zircon-type hafnium silicate, titanium-hydrogen pair (Ti$_\text{Hf}$–H$_\text{i}$), lowest-energy configuration for each charge state | HSE06 (remark: the pair may not be bound; the supercell may bias an open shell's anisotropy; not checked against measurements) | lowest principal value of the elastic dipole (positive if it expands the crystal) (charge -2, Fermi level at the valence band top): -2.6 eV | middle principal value of the elastic dipole (positive if it expands the crystal) (charge -2, Fermi level at the valence band top): 4.3 eV | highest principal value of the elastic dipole (positive if it expands the crystal) (charge -2, Fermi level at the valence band top): 13.8 eV
gaseous SbCl2I, name: dichloroiodoantimony | binary-encounter-Bethe (BEB) theory on G0W0 levels//ωB97X-D3(BJ) (remark: not checked against measurements) | electron-impact ionization rate coefficient (Maxwellian electrons, kT = 2 eV): 5.9e-16 m³/s | electron-impact ionization rate coefficient (Maxwellian electrons, kT = 3 eV): 4.8e-15 m³/s | electron-impact ionization rate coefficient (Maxwellian electrons, kT = 5 eV): 2.9e-14 m³/s | electron-impact ionization rate coefficient (Maxwellian electrons, kT = 10 eV): 1.4e-13 m³/s
quartz (silica) (P3$_{2}$21, trigonal), magnesium-phosphorus pair (Mg$_\text{Si}$–P$_\text{Si}$), total magnetic moment 1 μB for q = 0 and 0 μB for q = -1 | DD-r²SCAN (remark: from an extrapolated curve; such barriers missed their lab check, and real ones can be far lower) | classical capture barrier from the configuration-coordinate curves (hole capture at charge -1): 1.45 eV
a-La$_{2}$Si$_{2}$O$_{7}$, reaction Si-O + NH3 → Si-NH2 + H-O of one molecule with one Si-O bond, at one 1.63 Å bond chosen for a low-energy saddle point, where the Si under attack has 4 O neighbours and the leaving O has 1 Si and 2 La, its other bonds lying at 100° and 130° to this one | r²SCAN+rVV10 (remark: a learned potential made the glass; other bonds change too; includes a lasting rearrangement of the glass) | zero-point correction to the energy of the molecule beside the bond before it reacts (relative to the free gas and the empty glass): 0.10 eV | zero-point correction to the reaction energy (from the free gas and the empty glass): 0.10 eV